formula	symmetry	functional	cost of alternating chains (X) in r2SCAN [eV/Å²]	cost of alternating along a chain (X) in r2SCAN [eV/Å²]	least force constant against tilts in r2SCAN [eV/Å² for each anion that moves]
rhombohedral CsGeCl3	R3m	DFT (r2SCAN)	0.28	7.1	0.34